Calculated properties

1. Ca3LaSe4 [I4/mmm]: r2SCAN+rVV10 plasma frequency 3.25 eV, rms Fermi velocity 6.56 ×10⁵ m/s, resistivity times mean free path 30.8 ×10⁻¹⁶ Ω m², lowest plasma frequency 2.91 eV, highest plasma frequency 3.41 eV, resistivity times mean free path along best axis 28.1 ×10⁻¹⁶ Ω m²
2. RhIrZn6 [Pmm2]: r²SCAN plasma frequency 5.16 eV, rms Fermi velocity 6.28 ×10⁵ m/s, resistivity times mean free path 12.2 ×10⁻¹⁶ Ω m², lowest plasma frequency 4.04 eV, highest plasma frequency 6.20 eV, resistivity times mean free path along best axis 8.93 ×10⁻¹⁶ Ω m²
3. FePt3 [I4/mmm]: r²SCAN plasma frequency 4.73 eV, rms Fermi velocity 4.04 ×10⁵ m/s, resistivity times mean free path 10.4 ×10⁻¹⁶ Ω m², lowest plasma frequency 4.45 eV, highest plasma frequency 5.26 eV, resistivity times mean free path along best axis 8.38 ×10⁻¹⁶ Ω m²
4. Zr3NiCu2 [Cmmm]: r²SCAN plasma frequency 3.36 eV, rms Fermi velocity 2.96 ×10⁵ m/s, resistivity times mean free path 14.7 ×10⁻¹⁶ Ω m², lowest plasma frequency 3.04 eV, highest plasma frequency 3.51 eV, resistivity times mean free path along best axis 12.3 ×10⁻¹⁶ Ω m²
5. Hf2MoAl [P4/mmm]: r²SCAN plasma frequency 4.31 eV, rms Fermi velocity 4.88 ×10⁵ m/s, resistivity times mean free path 13.7 ×10⁻¹⁶ Ω m², lowest plasma frequency 3.67 eV, highest plasma frequency 5.36 eV, resistivity times mean free path along best axis 9.06 ×10⁻¹⁶ Ω m²
6. CrPd2Si3 [Pmc21]: r²SCAN plasma frequency 2.66 eV, rms Fermi velocity 4.45 ×10⁵ m/s, resistivity times mean free path 34.6 ×10⁻¹⁶ Ω m², lowest plasma frequency 1.57 eV, highest plasma frequency 3.56 eV, resistivity times mean free path along best axis 22.7 ×10⁻¹⁶ Ω m²
7. La2Ir3Al9 [C2/c]: r²SCAN plasma frequency 3.08 eV, rms Fermi velocity 4.33 ×10⁵ m/s, resistivity times mean free path 24.1 ×10⁻¹⁶ Ω m², lowest plasma frequency 2.04 eV, highest plasma frequency 3.63 eV, resistivity times mean free path along best axis 18.1 ×10⁻¹⁶ Ω m²
8. Ba5SrAu5 [C2/m]: r²SCAN plasma frequency 2.66 eV, rms Fermi velocity 4.10 ×10⁵ m/s, resistivity times mean free path 29.8 ×10⁻¹⁶ Ω m², lowest plasma frequency 1.92 eV, highest plasma frequency 3.28 eV, resistivity times mean free path along best axis 19.6 ×10⁻¹⁶ Ω m²